First-principles data

1. corundum (aluminum oxide), substitutional P on the O site, charge 0, spin 1/2, about C2 symmetry, nucleus: O with 4 Al at 1.81 to 2.12 Å, 2.79 Å from the atom with the most spin, mean of 2 alike: DFT-HSE06 spin-up minus spin-down p occupation in the atom's PAW sphere 0.007 electrons
2. gas-phase ion-pair formation e⁻ + CH2SiMe3 → SiMe3⁺ + CH2⁻ + e⁻, parent molecule: trimethylsilylmethyl radical: r2SCAN-D4//ωB97X-D3(BJ) (remark: not checked against measurements) thermodynamic threshold (T = 0 K) 9.91 eV
3. decomposition of surface-bound SiClCH3 to surface-bound CH3 and SiCl on silicon-terminated tetragonal MoSi2(112): rev-vdW-DF2 (remark: not checked against measurements; the surface itself rearranges) reaction energy with each species adsorbed separately -0.11 eV
4. β-ZrF4(100) with one additional formula unit of ZrF4, reaction Zr* + 4 F* + 2 Zn(C2H5)2(g) → ZrF2(C2H5)2(g) + 2 ZnF(C2H5)(g) at the added Zr atom (originally bonded to 6 F), cell area 1.54 nm²: HSE06-D3(BJ)//r2SCAN+rVV10 (remark: r2SCAN+rVV10 missed its lab check on which materials etch) total reaction energy per atom removed 3.99 eV
5. pristine amorphous InGaZnO4 surface, etch step *GaF2 + HF(g) → *GaF2-F + H (on 1 O) (HF splitting its H-F bond; once the site has reacted with 2 HF), cell area 1.16 nm²: rev-vdW-DF2//r2SCAN+rVV10 (remark: not checked against measurements; a lower path may exist; a surface atom is also pulled from its site; one patch of a glass that a learned potential made; other bonds change too; the product isn't quite the equation's) energy barrier for the back reaction 0.56 eV
6. vanadium–strontium neutral-atom pair in isolation, lowest potential curve found, separated-atom asymptote set to zero: scalar-relativistic CCSD(T) (remark: not checked against measurements) interaction energy at a separation of 0.8 Å 316.1 eV, interaction energy at a separation of 0.9 Å 195.3 eV, interaction energy at a separation of 1 Å 125.5 eV, interaction energy at a separation of 1.1 Å 81.14 eV, interaction energy at a separation of 1.2 Å 53.22 eV, interaction energy at a separation of 1.4 Å 23.86 eV
7. SiMe3(NMe2) adsorbed on amorphous SiO2 with 4.1 Si-CH3 per nm², molecular adsorbate, areal density 0.69 nm⁻²: r2SCAN+rVV10 (remark: one small patch, and a learned potential made the glass) total Bader charge summed over the adsorbate atoms, net of nuclear charge 0.02 e, vacuum level shift upon adsorption 0.04 eV
8. first intermediate in the aqueous cleavage of the Si-O bond of Si(OH)2-O in the ring Si(OH)2O(SiH2O)3 (a cluster model of SiO2) by water, 3 further explicit waters, in pure water, associative path; at this point: adduct: ωB97M-V/SMD//B3LYP-D4 Wiberg bond index of the Si–O bond to the leaving group 0.68, q_IAO(central Si) 1.89 e, partial charge on the leaving oxygen from intrinsic atomic orbital analysis -1.01 e
9. silicon nitride (Si3N4), recoiling Si atom, β-Si3N4 structure, supercell of 182 atoms at 0 K, struck atom bound to 4 N and launched at approx. 3° to [11-20], 25° from the vector to a bonded atom, N at forward distance 1.6 Å and lateral offset 0.7 Å: r2SCAN molecular dynamics maximum PKA displacement at a recoil energy of 39.1 eV 2.57 Å, maximum PKA displacement at a recoil energy of 42.8 eV 2.74 Å
10. gaseous BH2(OiPr), name: isopropoxyborane: binary-encounter-Bethe (BEB) theory on Hartree-Fock orbitals with an ωB97M-V threshold (remark: not checked against measurements) electron-impact TICS at 12 eV 0.101 Å², electron-impact TICS at 15 eV 0.775 Å², electron-impact TICS at 20 eV 3.14 Å², electron-impact TICS at 30 eV 7.06 Å², electron-impact TICS at 50 eV 10.5 Å², electron-impact TICS at 70 eV 11.4 Å²
11. a regular O atom near the interface of amorphous SiO2 on amorphous InGaZnO4 (model 2), 5.7 Å into the amorphous SiO2 from interface 2, total charge +1, reaction: O-H → H on another O, sought towards the channel's middle: HSE06 + transition-state theory with a kT/h prefactor (remark: one path at one site in one model; not checked against measurements) log10(k_rev/s⁻¹) with zero-point energy correction at 125 °C 9.9, log10(k_rev/s⁻¹) with zero-point energy correction at 400 °C 11.4
12. polar Pca2₁ phase of ZrO2 with 12.5 cat.% La and 12.5 cat.% Ta, zero pressure, one Zr24La4Ta4O64 SQS: r2SCAN+rVV10 (remark: the polar phase is strongly distorted) volume per cation 35.55 Å³, mean polar shift of the anions from ideal fluorite positions 0.169 Å
13. Si0.5Ge0.5(100)-(2×1), with one Cl on each dimer atom, reaction Cl* + GeH4 → H* + GeH3Cl, 1.22 nm² cell, gas at 10 Pa: transition-state theory on HSE06-D3(BJ)//r2SCAN+rVV10 (remark: r2SCAN+rVV10 missed its lab check on sticking probabilities; one random arrangement of the alloy) log10 of the site-normalized net reaction rate in s⁻¹ at 150 °C, with competing channels neglected -12.5, log10 of the site-normalized net reaction rate in s⁻¹ at 250 °C, with competing channels neglected -9.8, log10 of the site-normalized net reaction rate in s⁻¹ at 350 °C, with competing channels neglected -7.9, log10 of the site-normalized net reaction rate in s⁻¹ at 450 °C, with competing channels neglected -6.5
14. isolated slab of 4 cation layers cleaved from bulk rutile GeO2 (P42/mnm) along the (110) plane, εxx = εyy = +2%, clean slab: LDA on r2SCAN+rVV10 geometries (remark: not checked against measurements) surface energy per unit area (mean of both faces, relative to the equally strained crystal) 1.28 J/m^2, energy relative to the bulk rutile (P42/mnm) phase without strain 434.3 meV per cation, energy of the equally strained crystal that it was cut from relative to the bulk rutile (P42/mnm) phase without strain 62.2 meV per cation, magnitude of the vacuum potential step across the slab 0.00 eV
15. Mg substituting for Ti at the (011) twin boundary in C54 TiSi2, 3.53 solute atoms per nm², with a the shortest axis and c the longest: r2SCAN + Landauer transport (remark: this method missed its lab check on pure metals' clean boundaries; may not be converged) solute-induced increase in specific grain boundary resistance 1.44 fΩ m², ASR (area-specific resistance) 2.27 fΩ m², average probability of electron reflection 58.1 %, ballistic Landauer conductance per unit area 0.2564 ×10¹⁵ S/m²
16. Zn in place of one Ru atom 0.2 Å below the Ru/Si-terminated CsCl-type RuSi(110) surface: BEEF-vdW on rescaled rev-vdW-DF2 geometries (remark: the same calculation in rev-vdW-DF2 missed its lab check on pure metals) formation energy of substitutional Zn on the Ru site (referenced to the elemental solids) 1.17 eV, segregation energy ΔE_seg referenced to a like site 4.2 Å beneath the surface (negative values favour this site) -1.71 eV